Calculated properties

[r²SCAN] Ag2ZnSiS2Se2 (space group Fmm2, No. 42), in the unit cell of Ag2ZnGeS2Se2: frequency of the lowest Γ-point optical mode (negative values denote imaginary frequencies) = 41.29 cm^-1
[HISS] Pt2CuAl (space group I4/mmm, No. 139): frequency of the lowest Γ-point optical mode (negative values denote imaginary frequencies) = 105.6 cm^-1
[GGA-PBEsol] Ta4N3 (space group I4/mmm), +2.4% uniaxial strain along [001], other dimensions held: frequency of the lowest Γ-point optical mode (negative values denote imaginary frequencies) = -42.37 cm^-1
[GGA-PBEsol] Sr4SeS5 (space group Cm): frequency of the lowest Γ-point optical mode (negative values denote imaginary frequencies) = 52.13 cm^-1, orientationally averaged electronic relative permittivity ε_r,∞ = 7.266, directionally averaged long-wavelength refractive index = 2.696